{"formula": "W3MoS4O4", "sg": "Cm", "xc": "r²SCAN", "remark": "doubtful: it includes the strain energy of another functional's geometry", "energy of mixing ΔE_mix (reference states: W3MoS8 and W3MoO8, both in space group Imm2) [meV atom⁻¹]": 49.12}
{"formula": "monoclinic W3MoS2O6", "sg": "No. 8", "xc": "LDA", "remark": "doubtful: it includes the strain energy of another functional's geometry", "energy of mixing ΔE_mix (reference states: W3MoS8 and W3MoO8, both in space group Imm2) [meV atom⁻¹]": 39.24}